First-principles data

(V_O + H) complex near the interface of an amorphous Al2O3 layer on ZnO(11-20), 0.5 Å into the amorphous Al2O3 from interface 1 by r2SCAN (remark: one site in one model; shallow levels aren't counted; the passivant doesn't stay bonded at the defect; its depth differs with its charge) -> stable charge across the gap of ZnO 3 e